RPBE//rev-vdW-DF2 run on dissociation of adsorbed N2H4 into 2 adsorbed NH2 on Mo(110) at a Cp precoverage of 2.3 nm⁻², 1.75 nm² cell (remark: the clean surface's cell may differ in width) finished: energy of the transition state less that on the clean surface, both relative to the gas = 0.71 eV
r²SCAN+rVV10//rev-vdW-DF2 run on reaction Ru(C6H6)(chd)* → Ru(cyclo[CCHCHCHCHCH])(chd)* + H* on Ru(0001) precovered with 2.5 CN per nm², 1.59 nm² cell, chd: 1,3-cyclohexadiene (remark: the same calculation in rev-vdW-DF2 missed its lab check on clean surfaces' barriers; the clean surface's cell may differ in width) finished: energy of the transition state less that on the clean surface, both relative to the gas = -0.24 eV
RPBE//rev-vdW-DF2 run on reaction Rh(CH3C(O)CHC(CH2)O)(acac)* → Rh(acac)* + CH3C(O)CHC(CH2)O* on Rh(111) precovered with 2.5 I per nm², 1.57 nm² cell, acac: acetylacetonate (remark: DFT didn't follow the whole path; the clean surface's cell may differ in width; the clean surface's value is doubtful) finished: energy of the transition state less that on the clean surface, both relative to the gas = 0.57 eV